DFT results

AM05+SOC run on Mo-Ru compound MoRu in Pm-3m finished: electronic density of states near the Fermi level (within about 0.2 eV) = 2.217 states/eV per atom, highest spin moment of any atom = 0.116 Bohr magnetons, largest magnitude of the atomic orbital moment μ_L = 0.003 Bohr magnetons
r2SCAN+SOC run on Hf-Nb-Mn compound Hf2NbMn3 in R-3m finished: electronic density of states near the Fermi level (within about 0.2 eV) = 0.666 states/eV per atom, highest spin moment of any atom = 2.425 Bohr magnetons, largest magnitude of the atomic orbital moment μ_L = 0.048 Bohr magnetons
optB88-vdW run on Nb5Te2 in I4/mmm finished: electronic density of states near the Fermi level (within about 0.2 eV) = 0.958 states/eV per atom
DFT (PBEsol) run on Ca-Tl-Bi compound CaTl2Bi2 in P6_3/mmc finished: electronic density of states near the Fermi level (within about 0.2 eV) = 0.281 states/eV per atom, G_Hill = 9.63 GPa, E_VRH = 26.07 GPa, C11 = 43.68 GPa, C12 = 22.69 GPa, C13 = 23.47 GPa
SCAN run on titanium copper boride TiCuB in P-3m1, +3% biaxial strain in the (0001) plane (remark: doubtful: the average over energy may be far from the value at the Fermi level itself, and can even change the other way) finished: electronic density of states near the Fermi level (within about 0.2 eV) = 0.392 states/eV per atom
DFT (PBEsol) run on Rh-Cu compound RhCu7 in Fm-3m, +2% biaxial strain in the (001) plane, other dimensions held finished: electronic density of states near the Fermi level (within about 0.2 eV) = 0.469 states/eV per atom, energy difference ΔE with respect to the unstrained lattice = 9.667 meV atom⁻¹, ⟨σ_∥⟩ (tension positive) = 6.733 GPa
r2SCAN+rVV10 run on MgPd5Ga2 in I4/mmm finished: electronic density of states near the Fermi level (within about 0.2 eV) = 0.324 states/eV per atom
DFT-LDA run on vanadium chromium aluminum boride VCr2AlB4 in Pmmm finished: electronic density of states near the Fermi level (within about 0.2 eV) = 0.374 states/eV per atom
HSE06 hybrid DFT run on Ti3Mo3CN2 in P31m finished: electronic density of states near the Fermi level (within about 0.2 eV) = 0.306 states/eV per atom
rMS-RPBEl run on Ti-Ru-Ni compound TiRu2Ni in P4/mmm, on the lattice of WRu2Ni finished: electronic density of states near the Fermi level (within about 0.2 eV) = 0.974 states/eV per atom, ⟨v_F⟩ = 3.958 10⁵ m/s, highest spin moment of any atom = 0.000 Bohr magnetons
r2SCAN+rVV10 run on NbPb2S5Se in P3m1 finished: electronic density of states near the Fermi level (within about 0.2 eV) = 0.348 states/eV per atom
r2SCAN+rVV10 run on lanthanum indium hydride LaInH6 in R-3m, on the lattice of LaRhH6 finished: electronic density of states near the Fermi level (within about 0.2 eV) = 0.071 states/eV per atom
HSE06 hybrid DFT run on Hf-Co-Cu-Al compound Hf2CoCu3Al2 in P3m1, +1.6% uniaxial strain along [11-20], other dimensions held finished: electronic density of states near the Fermi level (within about 0.2 eV) = 0.408 states/eV per atom, energy difference ΔE with respect to the unstrained lattice = 2.878 meV atom⁻¹, uniaxial stress (+ tensile, − compressive) = 3.792 GPa
BLYP run on Sr-Mg-Ag-In compound SrMgAg2In2 in P-3m1 finished: electronic density of states near the Fermi level (within about 0.2 eV) = 0.428 states/eV per atom
HSE12s run on ScPtNiCu in Pmmm finished: electronic density of states near the Fermi level (within about 0.2 eV) = 0.183 states/eV per atom
vdW-DF2 run on W2ReS4Se2 in Cm, at 1 GPa finished: electronic density of states near the Fermi level (within about 0.2 eV) = 0.543 states/eV per atom
GAM run on yttrium scandium indium arsenide Y2ScInAs4 in I-4m2 finished: electronic density of states near the Fermi level (within about 0.2 eV) = 0.196 states/eV per atom
LDA+SOC run on Nb3Sb2 in R-3m, at 4 GPa finished: electronic density of states near the Fermi level (within about 0.2 eV) = 0.696 states/eV per atom
HSE12s run on La-Hg-Ga-Al compound LaHgGa2Al4 in P4/mmm finished: electronic density of states near the Fermi level (within about 0.2 eV) = 0.253 states/eV per atom
r2SCAN meta-GGA run on Ti-Mo-Al compound TiMo4Al in C2/m, +1.5% uniaxial strain along [001] finished: electronic density of states near the Fermi level (within about 0.2 eV) = 0.775 states/eV per atom, energy difference ΔE with respect to the unstrained lattice = 2.590 meV atom⁻¹, uniaxial stress (+ tensile, − compressive) = 3.656 GPa
MS1 run on AlB2-type TaB2 in P6/mmm finished: electronic density of states near the Fermi level (within about 0.2 eV) = 0.322 states/eV per atom, ⟨v_F⟩ = 9.195 10⁵ m/s
PBEsol+SOC run on Co-Cu-In compound Co2CuIn2 in I4/mmm, -2.4% uniaxial strain along [100] finished: electronic density of states near the Fermi level (within about 0.2 eV) = 0.850 states/eV per atom, highest spin moment of any atom = 1.479 Bohr magnetons, largest magnitude of the atomic orbital moment μ_L = 0.073 Bohr magnetons
HSE06 hybrid DFT run on V-Mn compound V7Mn in I4/mmm finished: electronic density of states near the Fermi level (within about 0.2 eV) = 0.949 states/eV per atom
vdW-DF2 run on Cs3Rb3Bi2 in P3m1, -0.8% biaxial strain in the (0001) plane finished: electronic density of states near the Fermi level (within about 0.2 eV) = 0.670 states/eV per atom